compound & space group & functional & RI at 589 nm (36° from the c axis) & refractive index along the b axis at 589 nm & index of refraction at 18° to the a-axis for a wavelength of 589 nm \\
\hline
monoclinic Li$_{4}$MnO$_{6}$Ta & C2 & r2SCAN+U shifted to the HSE06 gap & 1.93 & 1.98 & 2.11 \\